Simulation summary

| formula | symmetry | method | calculated bandgap energy [eV] | measured |
|---|---|---|---|---|
| aluminum silicide AlSi | No. 216 | r²SCAN | 0.00 | - |
| delafossite LuAgO2 | R-3m | G0W0 with spin-orbit coupling | 3.89 | - |
| Rb<sub>2</sub>LaNb<sub>2</sub>O<sub>7</sub>Cl | No. 123 | r2SCAN+rVV10 | 1.99 | - |
| FeVO<sub>4</sub> (iron orthovanadate) | No. 109 | r²SCAN | 0.72 | FeVO4 (phase I, P-1): band gap = 2.1 eV |
| FrCuNpTe3 | P21/m | HSE06 | 0.00 | - |
| Na4MnOF4 | R3m | r2SCAN+U | 1.68 | - |
| Rh<sub>2</sub>In<sub>11</sub> intermetallic | No. 6 | r²SCAN | 0.00 | - |
| Tl4Ba3O5 | R3m | DD-r2SCANH with spin-orbit coupling | 2.07 | - |